Simulation summary

We ran RPBE on rescaled r2SCAN geometries on nitrogen trapped by the titanium vacancy in Ti2AlC [P63/mmc] (remark: not checked against measurements; the lone vacancy reconstructs, with one Al atom moved from its own site to a site of Ti) and found that its log10 of the vacancies per host atom needed to trap half of the N (100 °C) is -3.8, its log10 of the vacancies per host atom needed to trap half of the N (400 °C) is -2.6 and its log10 of the vacancies per host atom needed to trap half of the N (800 °C) is -2.1.
We ran r2SCAN on the N–vacancy complex in elemental tantalum [Im-3m] (remark: not checked against measurements) and found that its log10 of the vacancies per host atom needed to trap half of the N (100 °C) is -5.2, its log10 of the vacancies per host atom needed to trap half of the N (400 °C) is -3.3 and its log10 of the vacancies per host atom needed to trap half of the N (800 °C) is -2.4.
We ran PBEsol on rescaled r2SCAN geometries on nitrogen trapped by the tantalum vacancy in tantalum disilicide [P6222] (remark: not checked against measurements) and found that its log10 of the vacancies per host atom needed to trap half of the N (100 °C) is -14.4, its log10 of the vacancies per host atom needed to trap half of the N (400 °C) is -8.3 and its log10 of the vacancies per host atom needed to trap half of the N (800 °C) is -5.4.